Simulation summary

Crystal & Space group & System & Theory & Remark & Result \\
\hline
reaction TiBr4* + H* → TiBr3* + HBr* on Al-terminated γ-TiAl(110) precovered with 8.8 H per nm² & - & in-plane cell area 1.37 nm² & optB88-vdW//rev-vdW-DF2 & the same calculation in rev-vdW-DF2 missed its lab check on clean surfaces' barriers; the layer rearranges into a higher form than its reference, and a lower one may exist; the path's real top is probably higher; only an estimate, as no saddle converged & activation energy E_a (reference: reactants adsorbed separately) 2.55 eV \\
short-circuited Pt(111)/Hf₀.₅Zr₀.₅O₂(111)/Pt(111) capacitor with the film in the ferroelectric Pca2_1 phase & - & 6 cation planes thick, ordered alloy, fcc Pt strained to fit the film, abrupt single-domain model, polarization counted from cubic fluorite, with La in place of all the outermost cations and 1/2 O removed for each outermost cation at its top interface, polarized toward the top interface & RPBE on r2SCAN+rVV10 geometries & the same calculation in HSE06 missed its lab check; an electrode reconstructed & n-type Schottky barrier with polarisation pointing away from the interface 2.19 eV; electron Schottky barrier height with polarization pointing toward the interface 2.72 eV; p-type Schottky barrier with polarisation pointing away from the interface 1.90 eV; p-type SBH (polarization into the interface) 1.37 eV \\
amorphous gallium zinc oxide with an atomic Ga:Zn ratio of 5:1 & - & O atom (bonded to 3 Ga; 2.73 Å from the defect) at an O vacancy holding one H (charge +1; as H on metal; the missing O was bonded to 3 Ga; nearest metals Ga at 1.8 Å, Ga at 1.8 Å, Ga at 2.0 Å, Zn at 2.9 Å and Ga at 3.0 Å) & r²SCAN & not checked against measurements; a learned potential made the glass; without the cell's charged background, about 0.2 eV higher per unit of positive charge; with the core hole its sign may differ & ΔE_B(O 1s, initial state) with respect to the pristine-film O average 0.26 eV; O 1s binding energy shift without final-state effects, relative to the same atom in the absence of the defect 0.05 eV \\
amorphous gallium zinc oxide with an atomic Ga:Zn ratio of 2:1 & - & O atom (neighbours Ga at 1.80 Å (which has 4 O), Zn at 2.03 Å (4 O), Zn at 2.06 Å (5 O), Zn at 2.14 Å (4 O)), undefected host, quenched structure no. 2, broadening width 1 eV, energies corrected to reproduce the experimental peak in ZnO & r2SCAN with a full core hole & such values missed their lab check; a learned potential made the glass & O K-edge XANES onset energy at σ = 0.25 Mb 531.88 eV; center of mass of the O K-edge XAS spectrum between 528 and 548 eV 538.53 eV; X-ray absorption peak energy E_p (O K edge, 1st of 3 peaks) 535.9 eV; O K-edge photoabsorption peak location (no. 2 of 3) 538.0 eV; O K-edge XAS peak energy E_peak (3rd of 3) 546.5 eV \\
amorphous SiO2 with 4.1 OH per nm² & - & band of the torsion of OH bonded to Si (one mode per cell) at the reacting site before the step O-H* + SiMe3(NEt2) → O-SiMe2(NEt2)* + CH4, 1.5 nm² cell & PBEsol & not checked against measurements; one small patch, and a learned potential made the glass; less sure, as it couples to atoms that were held; rough, from few k-points & total in-plane IR intensity per cell (both components added) 6.9 km/mol \\
HfSiO4 & I41/amd & N on O's site next to P on Si's site, charge -1, spin 1/2, about C1 symmetry, nucleus: P with 3 O at 1.55 to 1.58 Å and 1 N at 1.56 Å, part of the defect, 3.65 Å from the atom with the most spin & HSE06 & this charge is never the stable one; the isotropic part lacks core polarization & ³¹P principal hyperfine coupling constant (smallest in magnitude) -0.66 MHz; intermediate-magnitude principal value of the ³¹P hyperfine tensor 0.75 MHz; largest-magnitude eigenvalue of A(³¹P) 10.1 MHz \\
loss of one CH₃CH(CH₂)CH₃ ligand from adsorbed Al(CH₃CH(CH₂)CH₃)3 to give adsorbed Al(CH₃CH(CH₂)CH₃)2 and adsorbed CH₃CH(CH₂)CH₃ on Al/Ni-terminated NiAl(110) carrying 7.3 CO per nm² & - & in-plane cell area 1.64 nm² & optB88-vdW//rev-vdW-DF2 & the same calculation in rev-vdW-DF2 missed its lab check on clean surfaces' barriers; the barrier may be far too high, as the top wasn't joined to the reactant; any barrier to entering the layer is left out; no saddle, as the path falls straight to the products & maximum energy along the proposed reaction path, relative to the gas-phase reactant -0.30 eV \\
aluminum nitride & - & Si at the N position, charge state +1, 2 unpaired electrons, free-carrier scattering neglected, directionally averaged & PBEsol (partly with r2SCAN force constants) + T-matrix and Boltzmann transport & the same calculation in r2SCAN missed its lab check on dopants that give free carriers; the defect's scattering is probably a little low; leaves out scattering by the defect's spin or reorientation; rough, as it's largely extrapolated to long waves; from a small supercell, whose images affect the defect strongly; sensitive to a small gap between the defect's levels & phononic thermal conductivity at 300 K with 1 × 10²¹ defects per cubic centimetre 16.5 W/m-K \\
Ir₄₅Ta₃₀N₂₅ in the amorphous state & - & quenched from the melt & PBEsol & a learned potential made the glass & DOS at the Fermi level 0.50 states/(eV atom) \\
gas-phase silylation reaction MoO₂I₂ + SiH₂Cl₂ → MoO₂(SiHCl₂)I + HI & - & - & transition-state theory with Eckart tunneling on r2SCAN-D4//ωB97X-D3(BJ) & not checked against measurements & log10 rate constant (cm3 molecule-1 s-1, 100 °C, high-P limit) -36.7; log10 rate constant (cm3 molecule-1 s-1, 200 °C, high-P limit) -32.1; log10 rate constant (cm3 molecule-1 s-1, 300 °C, high-P limit) -29.0; log10 rate constant (cm3 molecule-1 s-1, 400 °C, high-P limit) -26.9 \\
ZrSiO4 & I41/amd & Al on Si's site, charge +1, spin 1, about C2 symmetry, nucleus: Si with 4 O at 1.62 to 1.63 Å, 3.28 Å from the atom with the most spin, mean of 2 alike & DD-PBE0 on HSE06 geometries & a lower, rearranged state exists & Voronoi spin population of the atom -0.001 electrons \\
the reactant complex of the gas-phase protolysis ScCl2F + HF → ScClF2 + HCl & - & singlet & r2SCAN-D4//ωB97X-D3(BJ) & not checked against measurements & H − H(separated reactants) at 298 K -81.9 kJ mol⁻¹ \\
atomic N surface species on the Al-terminated (101̄1) face of Ni₂Al₃ & - & - & rev-vdW-DF2 & - & q_Bader(ads) -2.45 e; Δφ on adsorption at 1.21 nm² per adsorbate -0.02 eV; upper end of the adsorbate's harmonic vibrational spectrum 553 cm⁻¹ \\
clean Ir(111) & - & surface Ir atom (bonded to 9 Ir, and to N of the adsorbate; 0.1 Å above the adsorbate-free surface's top heavy atom; one of 3 alike) beside the adsorbed product of the step Ta(NMe2)5 → Ta(NMe2)4* + NMe2*, at a coverage of 0.98/nm² & r2SCAN+rVV10 & the product may have lower forms & minimum Ir–Ir bond length 2.72 Å; largest bond length d(Ir–Ir) 2.78 Å; surface–adsorbate Ir–N bond length 2.13 Å \\
hydrogen interstitial (H_i) in a-In-Ga-Zn-O with In:Ga:Zn = 3:1:1 & - & site-averaged & HISS + transition-state theory with r2SCAN prefactors & a learned potential made the glass; not checked against measurements; in r2SCAN it would probably ionise first at some sites; leaves out hops that are too fast for the theory, which lowers the mean & log10 hopping rate [s⁻¹], easiest (lowest-E_a) H hop among metals, charge -1, 250 °C 4.8; log10 hopping rate [s⁻¹], easiest (lowest-E_a) H hop among metals, charge -1, 400 °C 6.6 \\
amorphous indium zinc oxide with an atomic In:Zn ratio of 1:2 & - & O vacancy with one H 2.4 Å away (charge 0; as H on metal; the missing O was bonded to 2 In and 1 Zn; the metals nearest to the vacant site are In at 1.8 Å, Zn at 1.8 Å, In at 2.4 Å, In at 3.1 Å and Zn at 3.7 Å) & HSE06 on r2SCAN geometries & not checked against measurements; a learned potential made the glass; this form is never the stable one in HSE06 & standard deviation of the full EPR spectrum due to In, Ga and H hyperfine splittings 313.2 mT; standard deviation σ of the entire In, Ga and H hyperfine pattern in ESR after removing the nucleus with the largest contribution 7.0 mT; normalized participation ratio of the spin density (~160-atom cell) 0.048 \\